DFT results

Within r2SCAN on HSE06 geometries, Ge on Al's site next to Mg on Al's site in wurtzite AlN (P63mc) (charge -1, spin 1/2, about C1 symmetry, nucleus: N with 3 Al at 1.87 to 1.89 Å and 1 Ge at 1.99 Å, 1.99 Å from the atom with the most spin) (remark: this charge is never the stable one) is found to have a quadrupole coupling eQVzz/h of ¹⁴N of 1.46 MHz and a net spin on the atom (in its Voronoi cell) of 0.148 electrons.